First-principles data

Formula	Case	Theory	Remark	Result
H-terminated Si(111) (one H per surface Si atom)	etch step (*Si)3Si• + ClF3(g) → (*Si)3SiF + ClF2(g) (the dangling bond taking F from ClF3), 1.15 nm² cell	HSE06-D3(BJ)//r²SCAN+rVV10 with a ωB97M-V cluster correction	not checked against measurements; includes a rearrangement after desorption; other bonds change too	desorption energy E_des of the volatile product -0.25 eV
amorphous SiO2 with a surface OH concentration of 4.1 × 10¹⁴ cm⁻²	etch step (*O)3Si(OH) + H2O(g) + NH3(g) → (*O)2Si(OH)2 + *OH + NH3(g) (H2O breaking the Si-O back bond, with NH3 as the proton's relay), at the Si that starts bonded to O at 1.59, O at 1.62, O at 1.64 and O at 1.65 Å, whose 1.62 Å bond breaks, 1.45 nm² cell	HSE06-D3(BJ)//r²SCAN+rVV10 with a CCSD(T) cluster correction	not checked against measurements; a better way to the gas may need less; one patch of a glass that a learned potential made; one site of one small amorphous model; the surface is metastable, as it has a lower form	desorption energy E_des of the volatile product 0.75 eV
Ru(0001) with 1.0×10¹⁴ cm⁻² F adsorbed on the terrace	etch step *RuF3 + *F → RuF4(g) (the Ru is an adatom, and takes F from the terrace), 1.01 nm² cell	RPBE//r²SCAN+rVV10	not checked against measurements; a structure isn't fully relaxed; the open-shell product is less sure	desorption energy of the product molecule 2.42 eV; desorption energy of the gaseous product from its lowest adsorbed form found 2.27 eV
AlN(10-10), with one NH2 on each top Al and one H on each top N	reaction NH2* + aniline → NHPh* + NH3 (surface group's replacement), 0.93 nm² cell	rev-vdW-DF2//r²SCAN+rVV10	not checked against measurements; includes a rearrangement after desorption	desorption energy of the gaseous byproduct -1.12 eV